Compound; Case; Theory; Remark; Arrhenius activation energy of molecular desorption (250 °C) [eV]; Log10 of the prefactor of molecular desorption in s⁻¹ (250 °C); Log10 of the rate constant of molecular desorption in s⁻¹ (150 °C); Log10 of the rate constant of molecular desorption in s⁻¹ (250 °C); Log10 of the rate constant of molecular desorption in s⁻¹ (350 °C)
amorphous MoO3 with 4.1 OH per nm² (a model of molybdenum's native oxide); "bis(ethylcyclopentadienyl)ruthenium adsorbed on a full inhibitor layer of bis(dimethylamino)dimethylsilane (bound by SiMe2(NMe2)2 + H* → SiC4H12N* + C2H7N; 2.0 per nm²), 1.46 nm² cell"; transition-state theory on r2SCAN+rVV10; "not checked against measurements; one patch of a glass that a learned potential made; with estimated vibrations"; 0.65; 18.2; 10.5; 12.0; 13.0